Simulation summary

Within HSE12, the (001) facet of LaCoAl (P2₁/c) (10.1 Å slab) (remark: doubtful: it includes the strain energy of another functional's geometry) is found to have a surface energy of 1.28 J m-2.
Within LDA, the (100) facet of TaRh₂Al (I4/mmm) (4.0 Å slab) (remark: doubtful: it includes the strain energy of another functional's geometry) is found to have a surface energy of 2.62 J m-2.
The (100) facet of Hf₂RuGe₂ (P4/mbm) (9.6 Å slab) was studied in r2SCAN, where its surface energy equals 2.05 J m-2.
Within PBEsol, the (001) facet of BaTiO₃ (P2₁/m) (12.6 Å slab) is found to have a surface energy of 0.38 J m-2.
The (311) facet of purple plague (AuAl₂) (5.4 Å slab) was studied in r2SCAN, where its surface energy equals 1.55 J m-2.
Within r2SCAN, the (100) facet of Zr₂TaSi₂ (P4/mbm) (6.8 Å slab) is found to have a surface energy of 2.69 J m-2.
The (110) facet of WRu₂Ga (P4/mmm) (8.4 Å slab) was studied in HSE06 (remark: doubtful: it includes the strain energy of another functional's geometry), where its surface energy equals 2.48 J m-2.
Within r2SCAN+SOC, the (100) surface of HfPtPdCu (I-4m2) (9.9 Å film) is found to have a surface energy of 2.25 J m-2.